formula & theory & remark & E$_a$ from the adsorbed reactant [eV] \\
\hline
reaction Al(C2H5)* → Al* + C2H5* on Al-terminated D023-ZrAl3(110) & optB88-vdW//rev-vdW-DF2 & the same calculation in rev-vdW-DF2 missed its lab check & 0.79 \\